r²SCAN predicts that YRuIr2B (#123) has an imaginary part of the interband dielectric function at 0.5 eV of 18, an imaginary part of the interband dielectric function at 0.75 eV of 31, an imaginary part of the interband dielectric function at 1 eV of 21, an imaginary part of the interband dielectric function at 1.25 eV of 14, an imaginary part of the interband dielectric function at 1.5 eV of 13 and an imaginary part of the interband dielectric function at 2 eV of 15.
r²SCAN predicts that β-SnB4O7 has an elastic modulus c44 of 103 GPa, an elastic modulus c55 of 131 GPa and an elastic modulus c66 of 127 GPa.
r²SCAN predicts that La6C2O2N (#12) has a Fermi-level DOS projected onto La 5d orbitals (per eV per La atom) of 0.49, a Fermi-level DOS projected onto La 4f orbitals (per eV per La atom) of 0.049, a Fermi-level DOS projected onto C 2p orbitals (per eV per C atom) of 0.080, a Fermi-level DOS projected onto O 2p orbitals (per eV per O atom) of 0.030 and a Fermi-level DOS projected onto N 2p orbitals (per eV per N atom) of 0.035.
r²SCAN gives Sc2Mg5In (#38) a Fermi-level DOS projected onto Sc 3d orbitals (per eV per Sc atom) of 1.44, a Fermi-level DOS projected onto In 5s orbitals (per eV per In atom) of 0.011 and a Fermi-level DOS projected onto In 5p orbitals (per eV per In atom) of 0.28.
r²SCAN predicts that Sr3Mg2Ag4 (#12) has a reflectivity at 450 nm of 70 %, a reflectivity at 550 nm of 75 %, a reflectivity at 633 nm of 74 % and a reflectivity at 650 nm of 74 %.
r²SCAN+rVV10 shifted to the HSE06 gap gives PbBi2Se2S2 (#166) a calculated absorption edge offset above Eg of 0.54 eV, a direct absorption onset at α = 10 μm⁻¹ of 1.97 eV, a direct optical absorption coefficient α at λ = 589 nm of 12 per μm and an ideal PCE at 0.5 μm absorber thickness (direct transitions only) of 19.4 %.
r²SCAN predicts that RaGd2PtO5 (#127) has a mean Bader atomic volume of radium of 24.7 Å^3, a mean Bader atomic volume of gadolinium of 13.9 Å^3, a mean Bader atomic volume of platinum of 18.2 Å^3 and a mean Bader atomic volume of oxygen of 12.3 Å^3.
r²SCAN+U predicts that CrIrO4 (#109) has a DOS(EF) of 0.33 per eV per atom.
r²SCAN gives Ba2CuO3 (#71) a K0 of 91 GPa.
r²SCAN gives TiPd7Cu4 (#164) a 3d-projected electron count per Ti site in the occupied bands of 2.7, an occupied Ti 3d band center relative to the Fermi level of -3.05 eV, a 4d-projected electron count per Pd site in the occupied bands of 9.4, an occupied Pd 4d band center relative to the Fermi level of -2.88 eV, a 3d-projected electron count per Cu site in the occupied bands of 9.8 and an occupied Cu 3d band center relative to the Fermi level of -2.29 eV.
r²SCAN gives VCrAl (#156) a mean atoms-in-molecules (AIM) charge on V of 0.27 e, a mean atoms-in-molecules (AIM) charge on Cr of -0.40 e and a mean atoms-in-molecules (AIM) charge on Al of 0.13 e.
r²SCAN+U predicts that RbNp(PO4)2 (#12) has an atomic volume of 17.0 A^3/atom.
r²SCAN predicts that Sc2Zn3Al (#194) (remark: metallic, and in good metals electrons carry most of the heat) has a Pugh ratio (K/G) of 1.43, a speed of sound (longitudinal) of 5.89 km s⁻¹, a shear wave velocity of 3.54 km s⁻¹, an average sound velocity of 3.92 km s⁻¹, a Debye temperature of 455 K and a minimum lattice thermal conductivity κ_min of 1.1 W/(m K).
r²SCAN gives Zr4AgAu3 (P4mm) an unscreened intraband plasma energy of 3.99 eV, a minimum unscreened plasma energy over polarizations of 3.67 eV, an energy of the lowest-lying plasmon of 13.32 eV, an opaque-surface solar absorptance α_sol of 45 %, a daylight transmission at 10 nm thickness of 17 % and a width of the hyperbolic region of 0.00 eV.
r²SCAN+rVV10 gives Sc2At2Cl (C2/m) (remark: One compound that might be among its lowest competing phases, Sc12At25 (structure by analogy, space group P-1, with 74 atoms in its primitive cell), went uncalculated, so the energy above the hull may be too low) a hull distance of 9 meV per atom.
r²SCAN predicts that HfGeSi (#63) has an atomic volume of 17.0 A^3/atom.
r²SCAN+rVV10 predicts that Sr5SeS4 (#12) has a K0 of 53 GPa.
r²SCAN gives Ti2PdN (#194) a Fermi-level DOS projected onto Ti 3d orbitals (per eV per Ti atom) of 1.09, a Fermi-level DOS projected onto Pd 4d orbitals (per eV per Pd atom) of 0.29 and a Fermi-level DOS projected onto N 2p orbitals (per eV per N atom) of 0.098.
r²SCAN predicts that Na3US4 (#65) has an atomic volume of 22.6 A^3/atom.
r²SCAN gives Sc8GeP3Se4 (#166) a color coordinate L* of 64, a color coordinate a* of 2, a b* coordinate in CIELAB colour space of 2 and a CIELAB chroma of 3.
r²SCAN gives Y2IrGe6 (#64) a mean Bader atomic volume of yttrium of 15.5 Å^3, a mean Bader atomic volume of iridium of 23.0 Å^3 and a mean Bader atomic volume of germanium of 20.7 Å^3.
r²SCAN+U shifted to the HSE06 gap gives BiSnMoO6 (#102) a refractive index perpendicular to the c axis at 589 nm of 3.01 and a refractive index n in the crystallographic c direction at λ = 589 nm of 2.76.
r²SCAN predicts that Ni2Rh4GaAl (#123) has an imaginary part of the interband dielectric function at 0.5 eV of 9.1, an imaginary part of the interband dielectric function at 0.75 eV of 9.3, an imaginary part of the interband dielectric function at 1 eV of 25, an imaginary part of the interband dielectric function at 1.25 eV of 43, an imaginary part of the interband dielectric function at 1.5 eV of 41 and an imaginary part of the interband dielectric function at 2 eV of 36.
r²SCAN+U shifted to the HSE06 gap predicts that FeZrF6 (#2) has a zero-frequency electronic refractive index of 1.49, an ion-clamped dielectric constant of 2.22, an index of refraction n for 589 nm light of 1.51, a double refraction at long wavelengths of 0.020, a birefringence value (Δn) at λ = 589 nm of 0.024 and an Abbe number (νd) of 49.